Calculated properties

Q: What does r2SCAN+rVV10 give for a (1 1 0) slab of Hf2Mn (space group I4/mcm, #140) (remark: perhaps lowered by a distortion)?
A: The surface energy σ is 2.22 J m-2.

Task: estimate the r2SCAN meta-GGA result for the (103) surface of Ni2Pt3 (space group I4/mmm).
Answer: surface energy σ 1.97 J m-2

Task: estimate the r2SCAN meta-GGA result for a (2 1 1) slab of ordered Rb0.75Li0.25O2 (space group I4/mmm, #139).
Answer: surface energy σ 0.23 J m-2

Task: estimate the DFT-LDA result for the (112) surface of Hf2Si (space group I4/mcm).
Answer: surface energy σ 2.53 J m-2

Task: estimate the r2SCAN meta-GGA result for a (10-10) slab of Mg3ZrCu8 (space group P3m1, #156).
Answer: surface energy σ 1.49 J m-2

Task: estimate the r2SCAN+rVV10 result for a (0 1 0) slab of RbAlI3 (space group P21/c, #14).
Answer: surface energy σ 0.16 J m-2

Task: estimate the r2SCAN meta-GGA result for the (112) surface of La16SnSi11 (space group P-4).
Answer: surface energy σ 0.99 J m-2

Task: estimate the r2SCAN meta-GGA result for a (2 0 1) slab of Bi31CrO32Se16 (space group Cmm2, #35).
Answer: surface energy σ 0.49 J m-2

Q: What does r2SCAN meta-GGA give for a (1 0 -3) slab of Tb4Co2C3 (space group P2/m, #10)?
A: The surface energy σ is 1.41 J m-2.

Task: estimate the r2SCAN meta-GGA result for the (10-10) surface of Nb2Co3Ga (space group P63/mmc).
Answer: surface energy σ 2.54 J m-2

Task: estimate the r2SCAN+rVV10 result for a (1 0 0) slab of CaMgTl (space group Pnma, #62).
Answer: surface energy σ 0.88 J m-2

Q: What does r2SCAN+rVV10 give for a (3 1 -1) slab of Zr2CoSi2 (space group C2/m, #12)?
A: The surface energy σ is 2.32 J m-2.

Task: estimate the r2SCAN+rVV10 result for the (100) surface of Li2PbGeS4 (space group I-42m).
Answer: surface energy σ 0.58 J m-2

Task: estimate the r2SCAN meta-GGA result for the (22-1) surface of NbSi15B8P8 (space group C2) (remark: may be polar).
Answer: surface energy σ 1.71 J m-2

Task: estimate the r2SCAN+rVV10 result for a (0 1 1) slab of La5As4Se (space group Immm, #71).
Answer: surface energy σ 1.02 J m-2

Task: estimate the r2SCAN meta-GGA result for the (111) surface of Sc2PtSi (space group Fm-3m) (remark: perhaps lowered by a distortion).
Answer: surface energy σ 1.03 J m-2